DFT results

| Crystal | Case | Theory | Remark | Vertical level above valence band of β-Ga2O3 (charge +1 to 0) [eV] | Reorganization energy in the final charge state, q = +1 → 0 [eV] | Vertical level above valence band of β-Ga2O3 (charge 0 to +1) [eV] | Reorganization energy in the final charge state, q = 0 → +1 [eV] | Mass-weighted structural difference between the equilibrium geometries in charge states +1 and 0 [amu^½ Å] |
|---|---|---|---|---|---|---|---|---|
| oxygen vacancy near the a-SiO2/β-Ga2O3(-201) interface | site with 4 Ga nearest neighbours, 3.0 Å into β-Ga2O3 from interface 2 | HSE06 | one site in one model; a metastable level; this method missed its lab check; includes rebonding | 4.45 | 1.77 | 1.22 | 1.45 | 12.3 |
| oxygen vacancy near the a-Al2O3/β-Ga2O3(-201) interface | site with 4 Ga nearest neighbours, 6.0 Å into β-Ga2O3 from interface 1 | HSE06 | one site in one model; a metastable level; this method missed its lab check | 4.00 | 1.16 | 1.54 | 1.31 | 3.9 |